Simulation summary

## Nd4Ge3S12 [R3c]
r²SCAN results
energy separation ΔE to the next valence band: 0.00 eV

## RbBeH3 [P21/c]
r²SCAN results
energy separation ΔE to the next valence band: 0.57 eV

## Na2LaScTe4 [P2/m]
r²SCAN+rVV10 results
energy separation ΔE to the next valence band: 0.00 eV

## InGa2F9 [P321]
r²SCAN results
energy separation ΔE to the next valence band: 0.00 eV

## Pb3Te2At2 [C2/m]
r²SCAN+rVV10 results
energy separation ΔE to the next valence band: 0.41 eV

## Li3LaY2Te6 [C2/m]
r²SCAN+rVV10 results
energy separation ΔE to the next valence band: 0.04 eV

## CsAg7S4 [P4/n]
r²SCAN results
energy separation ΔE to the next valence band: 0.00 eV

## SnW2O8 [P2/c]
r²SCAN results
energy separation ΔE to the next valence band: 0.00 eV